DFT results

Task: estimate the PET-OMat-S (machine-learned potential) result for Rh5InAl4 (space group P4/mmm).
Answer: volume 14.2 Å³/atom

Task: estimate the r²SCAN result for a neutral Hf vacancy in HfZrAg (space group P4/nmm) (24-atom cell).
Answer: density of states within about 0.4 eV of the Fermi level 0.849 states/eV per atom

Q: What does TM give for monoclinic Sr4Ir2CoPt (space group Pm, monoclinic)?
A: The net magnetic moment is 0.23 μB/atom.

Task: estimate the rVV10 result for neutral antisite In on the Ni sublattice (next to 8 Ni and 4 V) in tetragonal VNi6In (space group P4/mmm, tetragonal) (32-atom cell, chemical potentials of the pure elements) (remark: doubtful: it includes the strain energy of another functional's geometry).
Answer: formation energy 2.40 eV

Task: estimate the r2SCAN+D3(BJ) result for Si substituting for C in rhombohedral Y2CBr2 (space group R-3m, rhombohedral) (1 out of 7).
Answer: lattice constant a 3.800 Å, lattice constant c 29.18 Å, mean distance from the doped site to its 6 nearest neighbours 2.747 Å and change in volume per atom 2.894 %

Task: estimate the HSE06 result for the (110) surface of Hf2NbGa (space group P4/mmm) (4.9 Å film).
Answer: work function 4.34 eV

Q: What does HSE06 give for a (110) film of Pt4Pd5Zn4 (about 14 Å thick (on the ordered crystal's own axes), with Ir for the outermost Pt) (remark: doubtful)?
A: The work function is 4.89 eV.

Q: What does r²SCAN give for a (010) thin film of Ca3YZr2N6 (approximately 10 Å in thickness, {11-20}-oriented in the parent hexagonal frame, cadmium in place of the outermost calcium)?
A: The calculated band gap is 0.00 eV.